Calculated properties

[rev-vdW-DF2] two α-In2Se3-type Al2Se3 layers, the upper one fourfold side down and the lower one fourfold side up, sliding from AcBbA BcCaB to AcBbA CaAbC stacking, sites lettered from the bottom, anions in capitals (remark: not checked against measurements; sensitive to the choice of valence shells): energy of a shear domain wall (Frenkel-Kontorova model) = 0.706 eV/nm, energy of a tensile domain wall (Frenkel-Kontorova model) = 1.199 eV/nm, width of a tensile domain wall (Frenkel-Kontorova model) = 7.95 nm